DFT results

We ran HSE06 on r²SCAN geometries on ruthenium interstitial in amorphous AlN (energetically preferred site of each cell, arithmetic mean over cells) (remark: not checked against measurements; a learned potential made the glass; charge or spin leaves the guest in some cells) and found that its (+2/+3) level relative to the valence band maximum is 0.56 eV.

When a Si atom (bonded to F and 3 C) of intact adsorbed SiMe3F on Ir(111) surface with a 1/4 ML (2×2) oxygen overlayer in fcc hollow sites (θ = 0.98 nm⁻²) is calculated with r²SCAN ΔSCF on r²SCAN+rVV10 geometries (remark: its lab check passed, but had no case like this; the hole is probably overscreened in this small cell), the BE(Si 2p3/2) relative to the Fermi edge with single-line experimental calibration is 101.06 eV.

We ran r2SCAN meta-GGA on a defect pair of antisite silicon on the hafnium sublattice and a missing hafnium atom in hafnon (HfSiO4) (charge -4, C2 symmetry, local vibrational mode: the highest of 3 found about its light atoms, in a phonon gap) (remark: its lab check passed, but had no case like this) and found that its Δω_harm (²⁸Si→³⁰Si at defect Si) is -6.8 1/cm.

When the reaction MoOBr3* → MoBr3* + O* on Si-terminated Mo5Si3(110) is calculated with harmonic transition-state theory on RPBE//rev-vdW-DF2, the log10 of the forward rate coefficient in s⁻¹ at 200 °C is 9.9, the log10 of the forward rate coefficient in s⁻¹ at 300 °C is 10.4, the log10 of the forward rate coefficient in s⁻¹ at 400 °C is 10.8 and the log10 of the reverse rate coefficient in s⁻¹ per surface site at 300 °C, for unit coverages of the reacting species is -0.1.

We ran DFT (PBEsol) on Al-doped ferroelectric orthorhombic ZrO2 (Pca2_1) with 12.5% of the cations substituted, the dopants clustered on neighboring sites and charge-compensating vacancies on 3.12% of the O sites (stress-free Zr28Al4O62 supercell, uniform polarization switching with interchange of the polar and nonpolar layers) (remark: the same calculation in r2SCAN+rVV10 missed its lab check; real films switch at far lower fields) and found that its intrinsic coercive field from max. dE/dP along the path, forward switching is 6.0 MV/cm and its intrinsic coercive field from max. dE/dP along the path, backward switching is 5.7 MV/cm.

We ran harmonic transition-state theory on RPBE//rev-vdW-DF2 on the CoI(a) → Co(a) + I(a) dissociation step on the Co(0001) facet and found that its log10 of the forward rate coefficient in s⁻¹ at 200 °C is 11.4, its log10 of the forward rate coefficient in s⁻¹ at 300 °C is 11.6, its log10 of the forward rate coefficient in s⁻¹ at 400 °C is 11.7 and its log10 of the reverse rate coefficient in s⁻¹ per surface site at 300 °C, for unit coverages of the reacting species is 10.5.

We ran r²SCAN molecular dynamics on one impact of a neutral 50 eV Ar atom on initially clean buckled-dimer Si(100)-p(2×2) with 13.5 F atoms added per nm² (tilted 30° from normal incidence, impact parameter 1.53 Å relative to F 1.0 Å above the top and 1.74 Å relative to F 0.9 Å above the top, 0 K, depth referenced to the highest host atom (negative above)) (remark: one trajectory, not a mean) and found that its ΔE_pot(t = 453.1 fs) is 18.73 eV, its ΔE_pot(t = 493.2 fs) is 17.95 eV and its ΔE_pot(t = 698.8 fs) is 14.37 eV.

We ran HSE06 hybrid DFT on the carbon–vacancy pair in diamond-cubic Ge (space group Fd-3m) (at the measured lattice, charge -2, spin 1, about Cs symmetry, nucleus: Ge with 3 Ge at 2.49 to 2.52 Å, 4.19 Å from the atom with the most spin, mean of 2 alike) (remark: the isotropic part lacks core polarization) and found that its a_iso(⁷³Ge) is -95.6 MHz and its anisotropic ⁷³Ge hyperfine coupling constant b (A∥ = a + 2b) is -3.61 MHz.

When defect complex of an oxygen vacancy and an added hydrogen atom near the a-ZrO2/a-Al2O3 heterointerface (0.1 angstroms inside the Al2O3 (amorphous) from interface 1) is calculated with TASK (remark: one site in one model; shallow levels aren't counted; the passivant doesn't stay bonded at the defect; the defect moves or rebonds away from this site; includes a wider rearrangement of the stack), the stable defect charge at EF − EV = 0, with EV that of a-ZrO2 is 3 e and the stable charge state with the Fermi level at the conduction band minimum of a-ZrO2 is -1 e.

We ran r2SCAN meta-GGA on substitutional manganese on the gallium site in zinc-blende GaP and found that its number of unpaired electrons (q = 0) is 4, its number of unpaired electrons (q = -1) is 5, its on-site magnetic moment of Mn in the 0 charge state, integrated over the PAW sphere is 3.87 Bohr magnetons and its on-site magnetic moment of Mn in the -1 charge state, integrated over the PAW sphere is 4.12 Bohr magnetons.

When H out-diffusion at Si-terminated PtSi(011) (with b < a < c, 10.1 H/nm² adsorbed layer (8 per cell), its most weakly bound atom going from the lowest-energy site at depths up to 2.37 Å to the lowest-energy site on the surface, the rest of the layer staying on the surface) is calculated with BEEF-vdW on rescaled rev-vdW-DF2 geometries (remark: not checked against measurements), the overall energy barrier without zero-point correction is 0.31 eV.

We ran HSE06 hybrid DFT on a defect pair of substitutional carbon on the oxygen site and substitutional scandium on the hafnium site in Hf1 O2 (space group Pca2_1) (lowest formation energy configuration for each q) (remark: the supercell may bias an open shell's anisotropy; not checked against measurements) and found that its ε(+3/+2) − E_VBM at ΔV/V = -1.5% (hydrostatic) is 2.778 eV, its ε(+3/+2) − E_VBM at ΔV/V = +1.5% (hydrostatic) is 2.932 eV, its ε(+3/+2) − E_VBM at -2% biaxial (001) strain is 2.719 eV, its ε(+3/+2) − E_VBM at +2% biaxial (001) strain is 2.972 eV, its Fermi level above EV at which the stable charge state changes between +3 and +2, at -1% strain under uniaxial stress along [100] is 2.794 eV and its Fermi level above EV at which the stable charge state changes between +3 and +2, at +1% strain under uniaxial stress along [100] is 2.913 eV.

We ran r2SCAN meta-GGA on substitutional cadmium on the titanium site in antiferrodistortive SrTiO3 (M_tot = 0 μ_B at q = 0, M_tot = 1 μ_B at q = -1) (remark: one charge is never the lowest (negative U); one vibration describes it poorly; the carrier changes its orbital on the way; depends on the cell's size; may include a distortion of the host itself; from an extrapolated curve; such barriers missed their lab check, and real ones can be far lower) and found that its non-radiative electron-capture barrier by Marcus theory, starting from charge state 0 is 0.16 eV, its classical hole-capture energy barrier from the crossing of the configuration-coordinate curves, initial charge -1 is 0.64 eV and its Marcus barrier for hole capture in charge state -1 is 0.77 eV.

We ran r²SCAN+rVV10 on a polar Pca2_1 Hf0.5Zr0.5O2(111) slab between the (0001) faces of two ruthenium electrodes shorted together (6 cation planes thick, ordered alloy, hcp Ru strained to fit the film, single domain, polarization counted from cubic fluorite, with Ga in place of all the outermost cations and 1/2 O removed for each outermost cation at its top interface, polarized away from the top interface, planes counted from the interface that the polarization points away from) (remark: not checked against measurements) and found that its N(EF) in cation plane 1 is 0.049 per eV per cation, its N(EF) in cation plane 2 is 0.0042 per eV per cation, its N(EF) in cation plane 3 is 0.00020 per eV per cation, its N(EF) in cation plane 4 is 0.00032 per eV per cation, its N(EF) in cation plane 5 is 0.0056 per eV per cation and its N(EF) in cation plane 6 is 0.12 per eV per cation.

When an unsupported nanowire of diameter 0.59 nm with its axis along [10-10], made of Ti (space group P6_3/mmc) (8 atoms/cell) is calculated with PBEsol on rescaled r²SCAN geometries (remark: partly reconstructed from the ideal cut), the maximum atomic magnetic moment is 0.44 Bohr magnetons, the min. on-site moment μ_min (negative if antiparallel to μ_max) is -0.10 Bohr magnetons and the net magnetic moment per 8-atom cell (sum of atomic moments) is 0.89 Bohr magnetons.

When an O atom (bonded to 3 In and 1 Ga; 3.65 Å from the defect) at an O vacancy (charge +2; the missing O was bonded to 4 In; nearest metals In at 2.3 Å, In at 2.4 Å, In at 2.6 Å, In at 2.7 Å and Ga at 3.3 Å) in In-Ga-Zn oxide (amorphous, 3:2:1 metal atomic ratio) is calculated with HSE06 on r²SCAN geometries (remark: such values missed their lab check; a learned potential made the glass; the structure isn't a minimum in HSE06), the NQCC C_Q for ¹⁷O is -2.80 MHz.